First-principles data

Q: What does DFT (r2SCAN) give for Eu2BrClF2 (#99)?
A: The elongation of the equilibrium crystal shape is 1, the particle flatness (Wulff model) is 2.77, the proportion of the equilibrium particle surface occupied by the dominant facet type is 55 %, the surface energy weighted by Wulff facet area fractions is 0.34 J m⁻², the E_f of a 5 nm nanoparticle is -3.319 eV atom⁻¹ and the Wulff crystal sphericity is 0.78.

Q: What does DFT (r2SCAN) give for LaGa2 (#141)?
A: The net magnetization is 0.00 Bohr magnetons per atom.

Task: estimate the r2SCAN+rVV10 result for LiPd2CuH2 (Cmmm).
Answer: ΔHf -0.24 eV atom⁻¹

Task: estimate the DFT (r2SCAN) result for NiRuP (#216).
Answer: net magnetization 0.00 Bohr magnetons per atom